Calculated properties

With ωB97M-V/SMD//B3LYP-D4 with no outer waters, we obtain for aqueous [Zn(C6H5O7)(H2O)3]⁻ (octahedral, singlet, ligand bound by 1 alcohol OH and 2 carboxyl O, protonated at coordinated alcohol O; ligand, in any protonation state: citrate) a smallest Zn–O_carboxyl WBI of 0.12, a maximum bond order (Wiberg) between Zn and a coordinated carboxyl O of 0.13, a Wiberg bond order from Zn to the ligand's alcohol OH of 0.10, a minimum zinc–water Wiberg bond index of 0.10 and a maximum Zn–OH₂ Wiberg bond index of 0.11.